Ta<sub>2</sub>PtPd [Cmmm], +0.5% biaxial strain in the (001) plane
functional: DFT (PBEsol)
minimum optical phonon frequency ω<sub>min</sub> at the Γ point (imaginary modes negative): 63.63 cm-1

KNaCu<sub>2</sub>Se<sub>2</sub> [P-3m1], -2% biaxial strain in the (0001) plane
functional: PET-OMAD-S+D3(BJ) (machine-learned potential)
minimum optical phonon frequency ω<sub>min</sub> at the Γ point (imaginary modes negative): 60.75 cm-1

Zr3Te [P4/mmm]
functional: MACE-MPA-0 (machine-learned potential)
minimum optical phonon frequency ω<sub>min</sub> at the Γ point (imaginary modes negative): -128.8 cm-1

CuGePS [R3m], +1.12% shear strain between [1-100] and [11-20]
functional: r2SCAN meta-GGA
minimum optical phonon frequency ω<sub>min</sub> at the Γ point (imaginary modes negative): 76.38 cm-1